DFT results

Formula; Space group; Functional; Mean atomic volume [Å³/atom]
GaAl2P3; Cmc21; r2SCAN; 20.5